{"formula": "VCrCsO₃F₃", "sg": "Pnma, orthorhombic", "case": "temperature: 300", "xc": "Boltzmann equation in the hybrid HSE06", "remark": "without scattering by spins", "average κL at 300 K (HSE06, BTE) [W/m·K]": 1.83, "lattice thermal conductivity along the least conductive direction at 300 K (BTE, HSE06) [W/m·K]": 1.58, "highest-to-lowest directional ratio of lattice thermal conductivity κl at 300 K obtained by solving the BTE with HSE06": 1.27}
{"formula": "AlBO₃ (aluminium orthoborate)", "sg": "P6₃22, hexagonal", "case": "temperature: 300, grain: 20", "xc": "Boltzmann equation in the hybrid HSE06", "average κL at 300 K (HSE06, BTE) [W/m·K]": 28.36, "lattice thermal conductivity along the least conductive direction at 300 K (BTE, HSE06) [W/m·K]": 27.83, "highest-to-lowest directional ratio of lattice thermal conductivity κl at 300 K obtained by solving the BTE with HSE06": 1.06, "phonon ⟨Γ/ω⟩ at 300 K (HSE06, BTE) [%]": 0.72, "coherence fraction κC/κL at 300 K (HSE06, BTE) [%]": 1.45, "isotropically averaged κph for 20 nm grains at 300 K at the HSE06 level [W/m·K]": 11.8}
{"formula": "Ga₂Co₄O₉", "sg": "P3̄c1, trigonal", "case": "temperature: 300", "xc": "Boltzmann equation in the hybrid HSE06", "average κL at 300 K (HSE06, BTE) [W/m·K]": 28.62, "smallest eigenvalue of the HSE06 κl tensor at 300 K [W/m·K]": 27.8, "highest-to-lowest directional ratio of lattice thermal conductivity κl at 300 K obtained by solving the BTE with HSE06": 1.05, "phonon ⟨Γ/ω⟩ at 300 K (HSE06, BTE) [%]": 0.63, "coherence fraction κC/κL at 300 K (HSE06, BTE) [%]": 1.22}
{"formula": "BeB₂O₄", "sg": "R3̄, rhombohedral", "case": "temperature: 300, grain: 20", "xc": "Boltzmann equation in the hybrid HSE06", "average κL at 300 K (HSE06, BTE) [W/m·K]": 103.19, "lattice thermal conductivity along the least conductive direction at 300 K (BTE, HSE06) [W/m·K]": 87.06, "highest-to-lowest directional ratio of lattice thermal conductivity κl at 300 K obtained by solving the BTE with HSE06": 1.56, "phonon ⟨Γ/ω⟩ at 300 K (HSE06, BTE) [%]": 0.21, "coherence fraction κC/κL at 300 K (HSE06, BTE) [%]": 1.04, "isotropically averaged κph for 20 nm grains at 300 K at the HSE06 level [W/m·K]": 14.3}
{"formula": "ZrHf₂O₃", "sg": "P6̄2m, hexagonal", "case": "temperature: 300", "xc": "Boltzmann equation in the hybrid HSE06", "average κL at 300 K (HSE06, BTE) [W/m·K]": 29.65, "lattice thermal conductivity along the least conductive direction at 300 K (BTE, HSE06) [W/m·K]": 29.05, "highest-to-lowest directional ratio of lattice thermal conductivity κl at 300 K obtained by solving the BTE with HSE06": 1.06, "phonon ⟨Γ/ω⟩ at 300 K (HSE06, BTE) [%]": 0.57, "coherence fraction κC/κL at 300 K (HSE06, BTE) [%]": 0.29}
{"formula": "GaLaBaO₄", "sg": "P2₁2₁2₁, orthorhombic", "case": "temperature: 300", "xc": "Boltzmann equation in the hybrid HSE06", "average κL at 300 K (HSE06, BTE) [W/m·K]": 1.78, "lattice thermal conductivity along the least conductive direction at 300 K (BTE, HSE06) [W/m·K]": 1.70, "highest-to-lowest directional ratio of lattice thermal conductivity κl at 300 K obtained by solving the BTE with HSE06": 1.08, "mean fractional phonon linewidth ⟨Γ/ω⟩ at T = 300 K from HSE06 [%]": 3.7, "coherence fraction κC/κL at 300 K (HSE06, BTE) [%]": 26.16}
{"formula": "Si2ON2", "sg": "Pbcn", "case": "temperature: 300", "xc": "Boltzmann equation in the hybrid HSE06", "average κL at 300 K (HSE06, BTE) [W/m·K]": 68.15, "smallest eigenvalue of the HSE06 κl tensor at 300 K [W/m·K]": 52.8, "highest-to-lowest directional ratio of lattice thermal conductivity κl at 300 K obtained by solving the BTE with HSE06": 1.49, "phonon ⟨Γ/ω⟩ at 300 K (HSE06, BTE) [%]": 0.39, "coherence fraction κC/κL at 300 K (HSE06, BTE) [%]": 0.57}
{"formula": "Ga₇InSe₁₁", "sg": "P1, triclinic", "case": "temperature: 300", "xc": "Boltzmann equation in the hybrid HSE06", "average κL at 300 K (HSE06, BTE) [W/m·K]": 0.91, "lattice thermal conductivity along the least conductive direction at 300 K (BTE, HSE06) [W/m·K]": 0.80, "highest-to-lowest directional ratio of lattice thermal conductivity κl at 300 K obtained by solving the BTE with HSE06": 1.26, "phonon ⟨Γ/ω⟩ at 300 K (HSE06, BTE) [%]": 2.10, "coherence fraction κC/κL at 300 K (HSE06, BTE) [%]": 14.00}
{"formula": "VLiO₂", "sg": "C2/m, monoclinic", "case": "temperature: 300", "xc": "Boltzmann equation in the hybrid HSE06", "remark": "without scattering by spins", "average κL at 300 K (HSE06, BTE) [W/m·K]": 9.62, "lattice thermal conductivity along the least conductive direction at 300 K (BTE, HSE06) [W/m·K]": 5.13, "highest-to-lowest directional ratio of lattice thermal conductivity κl at 300 K obtained by solving the BTE with HSE06": 2.39}
{"formula": "Sc2O2S", "sg": "P-3m1", "case": "temperature: 300, grain: 20", "xc": "Boltzmann equation in the hybrid HSE06", "average κL at 300 K (HSE06, BTE) [W/m·K]": 14.29, "lattice thermal conductivity along the least conductive direction at 300 K (BTE, HSE06) [W/m·K]": 10.94, "highest-to-lowest directional ratio of lattice thermal conductivity κl at 300 K obtained by solving the BTE with HSE06": 1.46, "phonon ⟨Γ/ω⟩ at 300 K (HSE06, BTE) [%]": 1.26, "coherence fraction κC/κL at 300 K (HSE06, BTE) [%]": 1.48, "isotropically averaged κph for 20 nm grains at 300 K at the HSE06 level [W/m·K]": 6.7}
{"formula": "ZnP₂N₄", "sg": "I4̄, tetragonal", "case": "temperature: 300", "xc": "Boltzmann equation in the hybrid HSE06", "average κL at 300 K (HSE06, BTE) [W/m·K]": 34.98, "smallest eigenvalue of the HSE06 κl tensor at 300 K [W/m·K]": 32.8, "highest-to-lowest directional ratio of lattice thermal conductivity κl at 300 K obtained by solving the BTE with HSE06": 1.20, "phonon ⟨Γ/ω⟩ at 300 K (HSE06, BTE) [%]": 0.70, "coherence fraction κC/κL at 300 K (HSE06, BTE) [%]": 0.00}
{"formula": "AgBe2AlO4", "sg": "R-3m", "case": "temperature: 300", "xc": "Boltzmann equation in the hybrid HSE06", "average κL at 300 K (HSE06, BTE) [W/m·K]": 62.73, "lattice thermal conductivity along the least conductive direction at 300 K (BTE, HSE06) [W/m·K]": 25.93, "highest-to-lowest directional ratio of lattice thermal conductivity κl at 300 K obtained by solving the BTE with HSE06": 3.13, "phonon ⟨Γ/ω⟩ at 300 K (HSE06, BTE) [%]": 0.50, "coherence fraction κC/κL at 300 K (HSE06, BTE) [%]": 0.48}
{"formula": "Cu₂SiO₄", "sg": "I4₁/amd, tetragonal", "case": "temperature: 300", "xc": "Boltzmann equation in the hybrid HSE06", "remark": "without scattering by spins", "average κL at 300 K (HSE06, BTE) [W/m·K]": 19.12, "smallest eigenvalue of the HSE06 κl tensor at 300 K [W/m·K]": 5.57, "ratio of the largest to the smallest principal lattice thermal conductivity at 300 K calculated with the HSE06 hybrid functional": 4.7}
{"formula": "Zn₂CsGeP₃", "sg": "Ama2, orthorhombic", "case": "temperature: 300", "xc": "Boltzmann equation in the hybrid HSE06", "average κL at 300 K (HSE06, BTE) [W/m·K]": 2.97, "lattice thermal conductivity along the least conductive direction at 300 K (BTE, HSE06) [W/m·K]": 2.77, "highest-to-lowest directional ratio of lattice thermal conductivity κl at 300 K obtained by solving the BTE with HSE06": 1.14, "mean fractional phonon linewidth ⟨Γ/ω⟩ at T = 300 K from HSE06 [%]": 1.4, "coherence fraction κC/κL at 300 K (HSE06, BTE) [%]": 4.90}
{"formula": "ordered Ga₀.₂₅Al₀.₇₅As", "sg": "P4̄3m, cubic", "case": "temperature: 300", "xc": "Boltzmann equation in the hybrid HSE06", "average κL at 300 K (HSE06, BTE) [W/m·K]": 49.11, "lattice thermal conductivity along the least conductive direction at 300 K (BTE, HSE06) [W/m·K]": 49.11, "highest-to-lowest directional ratio of lattice thermal conductivity κl at 300 K obtained by solving the BTE with HSE06": 1.00, "phonon ⟨Γ/ω⟩ at 300 K (HSE06, BTE) [%]": 0.29, "coherence fraction κC/κL at 300 K (HSE06, BTE) [%]": 0.55}
{"formula": "TiO₂ (titanium(IV) oxide)", "sg": "C2/m, monoclinic", "case": "temperature: 300", "xc": "Boltzmann equation in the hybrid HSE06", "average κL at 300 K (HSE06, BTE) [W/m·K]": 6.91, "lattice thermal conductivity along the least conductive direction at 300 K (BTE, HSE06) [W/m·K]": 3.52, "highest-to-lowest directional ratio of lattice thermal conductivity κl at 300 K obtained by solving the BTE with HSE06": 2.79, "phonon ⟨Γ/ω⟩ at 300 K (HSE06, BTE) [%]": 2.84, "coherence fraction κC/κL at 300 K (HSE06, BTE) [%]": 9.74, "expt.": "TiO2 (phase not stated): thermal conductivity 8 W/(m K) (ceramic, 298 K)"}
{"formula": "MgGeN₂ (magnesium germanium nitride)", "sg": "I4̄2d, tetragonal", "case": "temperature: 300", "xc": "Boltzmann equation in the hybrid HSE06", "average κL at 300 K (HSE06, BTE) [W/m·K]": 68.85, "smallest eigenvalue of the HSE06 κl tensor at 300 K [W/m·K]": 67.0, "highest-to-lowest directional ratio of lattice thermal conductivity κl at 300 K obtained by solving the BTE with HSE06": 1.08, "phonon ⟨Γ/ω⟩ at 300 K (HSE06, BTE) [%]": 0.36, "coherence fraction κC/κL at 300 K (HSE06, BTE) [%]": 0.57}
{"formula": "BeNH (beryllium imide)", "sg": "P4/nmm, tetragonal", "case": "temperature: 300", "xc": "Boltzmann equation in the hybrid HSE06+D3", "average κL at 300 K (HSE06, BTE) [W/m·K]": 95.99, "lattice thermal conductivity along the least conductive direction at 300 K (BTE, HSE06) [W/m·K]": 11.18, "highest-to-lowest directional ratio of lattice thermal conductivity κl at 300 K obtained by solving the BTE with HSE06": 12.38, "phonon ⟨Γ/ω⟩ at 300 K (HSE06, BTE) [%]": 0.97, "coherence fraction κC/κL at 300 K (HSE06, BTE) [%]": 0.54}
{"formula": "chalcopyrite copper indium disulfide", "sg": "I4̄2d, tetragonal", "case": "temperature: 300", "xc": "Boltzmann equation in the hybrid HSE06", "average κL at 300 K (HSE06, BTE) [W/m·K]": 8.92, "lattice thermal conductivity along the least conductive direction at 300 K (BTE, HSE06) [W/m·K]": 8.62, "highest-to-lowest directional ratio of lattice thermal conductivity κl at 300 K obtained by solving the BTE with HSE06": 1.11, "mean fractional phonon linewidth ⟨Γ/ω⟩ at T = 300 K from HSE06 [%]": 1.9, "coherence fraction κC/κL at 300 K (HSE06, BTE) [%]": 1.56, "expt.": "thermal conductivity 0.037 W/(cm K) (chalcopyrite)"}
{"formula": "W₆HgO₁₈", "sg": "P6, hexagonal", "case": "temperature: 300", "xc": "Boltzmann equation in the hybrid HSE06", "average κL at 300 K (HSE06, BTE) [W/m·K]": 5.02, "smallest eigenvalue of the HSE06 κl tensor at 300 K [W/m·K]": 3.12, "ratio of the largest to the smallest principal lattice thermal conductivity at 300 K calculated with the HSE06 hybrid functional": 2.8, "mean fractional phonon linewidth ⟨Γ/ω⟩ at T = 300 K from HSE06 [%]": 2.1, "coherence fraction κC/κL at 300 K (HSE06, BTE) [%]": 9.62}
{"formula": "WSeS (tungsten sulfide selenide)", "sg": "P6̄m2, hexagonal", "case": "temperature: 300", "xc": "Boltzmann equation in the hybrid HSE06+D3", "remark": "relaxed again to a volume 9% smaller than its try's", "average κL at 300 K (HSE06, BTE) [W/m·K]": 78.31, "lattice thermal conductivity along the least conductive direction at 300 K (BTE, HSE06) [W/m·K]": 3.73, "highest-to-lowest directional ratio of lattice thermal conductivity κl at 300 K obtained by solving the BTE with HSE06": 31.00, "phonon ⟨Γ/ω⟩ at 300 K (HSE06, BTE) [%]": 0.10, "coherence fraction κC/κL at 300 K (HSE06, BTE) [%]": 0.00}
{"formula": "BeB2S4", "sg": "I-4", "case": "temperature: 300, grain: 20", "xc": "Boltzmann equation in the hybrid HSE06", "average κL at 300 K (HSE06, BTE) [W/m·K]": 63.16, "lattice thermal conductivity along the least conductive direction at 300 K (BTE, HSE06) [W/m·K]": 56.18, "highest-to-lowest directional ratio of lattice thermal conductivity κl at 300 K obtained by solving the BTE with HSE06": 1.37, "phonon ⟨Γ/ω⟩ at 300 K (HSE06, BTE) [%]": 0.33, "coherence fraction κC/κL at 300 K (HSE06, BTE) [%]": 0.18, "isotropically averaged κph for 20 nm grains at 300 K at the HSE06 level [W/m·K]": 10.3}
{"formula": "Zr₂Hf₂HgSr₂BaO₁₂", "sg": "C2, monoclinic", "case": "temperature: 300", "xc": "Boltzmann equation in the hybrid HSE06", "average κL at 300 K (HSE06, BTE) [W/m·K]": 1.59, "lattice thermal conductivity along the least conductive direction at 300 K (BTE, HSE06) [W/m·K]": 1.41, "highest-to-lowest directional ratio of lattice thermal conductivity κl at 300 K obtained by solving the BTE with HSE06": 1.31, "mean fractional phonon linewidth ⟨Γ/ω⟩ at T = 300 K from HSE06 [%]": 5.8, "coherence fraction κC/κL at 300 K (HSE06, BTE) [%]": 37.70}
{"formula": "2H-copper scandium oxide", "sg": "P6₃/mmc, hexagonal", "case": "temperature: 300", "xc": "Boltzmann equation in the hybrid HSE06", "average κL at 300 K (HSE06, BTE) [W/m·K]": 32.45, "smallest eigenvalue of the HSE06 κl tensor at 300 K [W/m·K]": 24.0, "highest-to-lowest directional ratio of lattice thermal conductivity κl at 300 K obtained by solving the BTE with HSE06": 2.06, "phonon ⟨Γ/ω⟩ at 300 K (HSE06, BTE) [%]": 1.13, "coherence fraction κC/κL at 300 K (HSE06, BTE) [%]": 0.67}